Simulation summary

1. MnN5Sr6 in P63/mcm, T/K = 300: r2SCAN meta-GGA κph 2.6 W/(m·K), phonon thermal conductivity of the isotopically pure crystal 2.6 W/(m·K), lattice thermal conductivity including grain-boundary scattering (100 nm grains) 1.9 W/(m·K), thermal diffusivity due to phonons 1.5 mm²/s, CV per unit volume 1.76 MJ/(m³ K), mode-heat-capacity-weighted average anharmonic linewidth as a percentage of frequency 3.3
2. Cu2Sb-type AlGeMn in P4/nmm, T/K = 600: r2SCAN meta-GGA (remark: metallic, and in good metals electrons carry most of the heat; by PBEsol, their part is 17 W/(m K) at 300 K; the lattice part leaves out scattering by electrons, so may be too high) κph 5.1 W/(m·K), phonon thermal conductivity of the isotopically pure crystal 5.2 W/(m·K), lattice thermal conductivity including grain-boundary scattering (100 nm grains) 3.7 W/(m·K), thermal diffusivity due to phonons 1.9 mm²/s, CV per unit volume 2.72 MJ/(m³ K), mode-heat-capacity-weighted average anharmonic linewidth as a percentage of frequency 2.4